lithium trisilicate (space group Pbcm); HSE; calculated minimum direct band gap: 7.27 eV